compound	symmetry	method	cell volume per atom [A^3/atom]
orthorhombic SnCdCu₂S₂Te₂	Fmm2	BEEF-vdW	26.9
Cd6ZnS2Se5	R3m	r2SCAN meta-GGA	26.9